Computed values

The reaction MoOCl4 → MoOCl4* (with its Mo=O added across a bond of the surface's Si, which opens) on α-cristobalite SiO2(101) with 4.9 Si-H per nm² (1.63 nm² cell) was studied in HSE06-D3(BJ)//r2SCAN+rVV10 (remark: not checked against measurements), where its reaction energy (from the separated reactants to the adsorbed products) equals 0.52 eV.
Within PBEsol, the V solute–vacancy exchange jump into a neighboring Mo site of Mo [Im-3m] (hop length 2.73 Å, hop vector (0.5, 0.5, 0.5) in units of the lattice vectors a, b, c) (remark: not checked against measurements) is found to have an energy barrier of 1.27 eV.
Within r2SCAN-D4//ωB97X-D3(BJ), the gas-phase dissociative electron attachment e⁻ + CF3OCF3 → CF3O + CF3⁻ (parent molecule: bis(trifluoromethyl) ether) (remark: not checked against measurements) is found to have a thermochemical threshold energy at 0 K of 2.70 eV.
near-interface regular oxygen atom, a-Al2O3 on a-InGa3Zn2O8 (2.8 Å into the amorphous InGa3Zn2O8 from interface 2, total charge +1, reaction: O-H → H on another O, sought towards the channel's middle) was studied in HISS (remark: one path at one site in one model; the products have a lower arrangement; not checked against measurements), where its reverse barrier equals 0.29 eV and its reaction energy (final less initial state) equals 0.10 eV.
the reaction SiF3(CH(SiH3)2) + H2O = SiF3(OH) + SiH3(CH2SiH3) (aqueous, as written) (undissociated solutes at 1 mol L⁻¹ in pure water, no explicit solvent molecules) was studied in ωB97M-V/C-PCM//B3LYP-D4 (remark: checked against only a few measurements), where its Gibbs energy of reaction at 25 °C equals -87.7 kJ/mol.
An N atom (in C6H18N3Zr; bonded to 2 C and Zr; one of 3 alike) of the adsorbed product of the step Si-H* + Zr(NMe2)4 → Si-Zr(NMe2)3* + HNMe2 on Si(100)-(2×1) with two H atoms per dimer, one at each end (adsorption density 0.85 nm⁻²) was studied in PBEsol ΔSCF on r2SCAN+rVV10 geometries (remark: its lab check passed, but had no case like this; the product may have lower forms), where its core-level N 1s binding energy (from the vacuum level of the adsorbate-free surface, calibrated to one measured line) equals 403.12 eV.
Al/Nb co-doped orthorhombic Pbcn HfO2 with 6.25% Al and 6.25% Nb on the cation sites (σ = 0, single SQS configuration, Hf28Al2Nb2O64) was studied in LDA (remark: not checked against measurements), where its energy relative to the polar Pca21 phase equals 81.6 meV per formula unit.
Within scalar-relativistic LDA, an isolated pair of neutral N and Fe atoms (lowest electronic state found, relative to the separate atoms) (remark: not checked against measurements) is found to have an interaction energy (0.125 Å apart) of 8943.4 eV, an interaction energy (0.15 Å apart) of 6499.2 eV, an interaction energy (0.2 Å apart) of 3705.3 eV, an interaction energy (0.25 Å apart) of 2279.9 eV, an interaction energy (0.3 Å apart) of 1497.6 eV and an interaction energy (0.35 Å apart) of 1037.2 eV.
The etch step Cl2(g) → 2 Cl (together on the site's own Si), with the surface's Ge-Si (the named bond) and Si-Cl parted (the first reaction of Cl2 near the Si-Ge back bond of (*Ge)(*Si)SiCl2; once the site has reacted with 1 Cl2) on (100)-(2×1) Si0.5Ge0.5 with one Cl on each dimer atom (1.22 nm² slab cell) was studied in HSE06-D3(BJ)//r2SCAN+rVV10 (remark: r2SCAN+rVV10 missed its lab check on barriers; a higher saddle may lie on the way; another bond may react more easily; includes the strain of a crowded layer; one random arrangement of the alloy), where its activation barrier (from the adsorbed state) equals 0.90 eV, its transition-state energy (relative to the separated reactants) equals 0.68 eV, its reverse barrier equals 2.84 eV and its overall barrier (largest rise from any state to a later one) equals 0.90 eV.
A Fe dopant on a Si site (Fe(Si)) in beta-Si3N4 (under the most favourable growth conditions for the dopant, Δμ_Fe = 0 eV and Δμ_Si = -1.6 eV relative to the elemental phases) was studied in r2SCAN with HSE06 band edges (remark: an unsure finite-size correction; not checked against measurements), where its formation energy with Fermi level at valence band top (charge -3) equals 14.77 eV and its formation energy with Fermi level at valence band top (charge -4) equals 20.79 eV.
BaPd2As2 [I4/mmm] (r2SCAN-relaxed structure) was studied in r2SCAN + Boltzmann transport with a constant mean free path (remark: this method missed its lab check; a component's sign depends on the scattering that is assumed; the bands' parts of the mean Hall coefficient nearly cancel, so unequal scattering could change even its sign; so anisotropic that a polycrystal's value can lie far from the mean), where its ordinary weak-field Hall coefficient at 295 K (negative if electron-like) (field along a) equals -0.827 ×10⁻¹⁰ m³/C, its ordinary weak-field Hall coefficient at 295 K (negative if electron-like) (field along c) equals 1.73 ×10⁻¹⁰ m³/C and its ordinary weak-field Hall coefficient at 295 K (negative if electron-like) (averaged over directions) equals 0.026 ×10⁻¹⁰ m³/C.
Within a collision-limit estimate on CCSD(T)//PBE0-D3(BJ), the gas-phase reaction W(CO)5(NMe3) → W(CO)4(NMe3) + CO (remark: not checked against measurements) is found to have a log10 of an upper bound on the high-pressure rate constant in s⁻¹ (200 °C) of 1.6, a log10 of an upper bound on the high-pressure rate constant in s⁻¹ (300 °C) of 4.7 and a log10 of an upper bound on the high-pressure rate constant in s⁻¹ (400 °C) of 6.9.
A Te dopant on an O site (Te(O)) in β-Ga2O3 [C2/m] (O site with 3 Ga ligands, mean bond length 1.91 Å, net spin moment 1 μB when the charge is +1 and 0 μB when it is 0) was studied in HISS (remark: one charge is never the lowest (negative U); the host also self-traps holes; such values missed their lab check), where its emission width at 0 K (hole capture at charge 0) equals 0.46 eV.
Within HSE06 ΔSCF on r2SCAN+rVV10 geometries, an O atom (in ClMoO2; bonded to Mo, and to Hf of the surface; O-Mo 1.72 Å, O-surface Hf 2.29 Å) of the adsorbed product of the step MoO2Cl2 → MoO2Cl* + Cl* on clean monoclinic HfO2(-111) slab (adsorption density 0.76 nm⁻²) (remark: not checked against measurements; the product may have lower forms) is found to have a core-level O 1s binding-energy shift (relative to O bonded to Mo in gaseous MoO2Cl2) of -1.39 eV.
Within HSE06-D3//r2SCAN+rVV10, NH3 adsorbed on GaN(0001), with NH2 on three in four of the top Ga atoms and NH3 on the rest (adsorbed as the whole molecule, 0.95 per square nanometre) (remark: not checked against measurements; the slab has an unscreened polarization field) is found to have an adsorption energy (negative if bound) of -0.28 eV.
Within HISS, the N dopant at the O site of amorphous Ga-Zn-O with cation ratio Ga:Zn = 2:1 (O site originally coordinated by two Ga (1.85, 2.03 Å) and two Zn (2.12, 2.15 Å), Fermi level at the CBM, relative to ½N2 and ½O2) (remark: a learned potential made the glass; not checked against measurements, and a related check on crystals missed; one site in one model; includes a lasting rearrangement of the glass) is found to have a formation energy (charge +1) of 6.37 eV.